DFT results

With DFT (PBEsol), we obtain for MgPt2Si2 in Cmcm a density of electronic states g(E) within roughly 0.4 eV on either side of the Fermi level of 0.260 states/eV per atom. With HSE06 hybrid DFT, we obtain for In2SnSTe2 in P3m1 a calculated E_gap of 0.00 eV. Calculations on orthorhombic elemental selenium in C2221, #20 (uniaxial strain ∥ [100]: +0.5%) with PET-OMat-S+D3(BJ) (machine-learned potential) (remark: doubtful: it relaxed to a cell whose proportions differ from the given one's by over 8%) yield an energy relative to the unstrained structure of 0.215 meV/atom and a tension-positive uniaxial stress of 0.387 GPa. With B3PW91, we obtain for ZnCdSbN3 in Cm a reflectivity at 589 nm of 20.15 %, a refractive index at 589 nm of 2.547, an absorption index k at 589 nm of 0.421, a refractive index at 193 nm of 2.215 and an absorption index k at 193 nm of 1.089. Calculations on monoclinic ordered Ge2.5Si2.5C in Cm, #8 with PET-OMat-S (machine-learned potential) yield an E_f of 0.34 eV atom⁻¹. With TPSS, we obtain for MgHgS2 in Cm a calculated minimum direct band gap of 1.252 eV. Calculations on C14H4Br10 in P-1 with HSE06+D3 (remark: doubtful) yield a hole effective mass mh* harmonically averaged over directions of 2.062 mₑ. With revTPSS, we obtain for cubic SbRuO3 in Pm-3m, #221 a refractive index at 193 nm of 1.653 and an absorption index k at 193 nm of 2.160.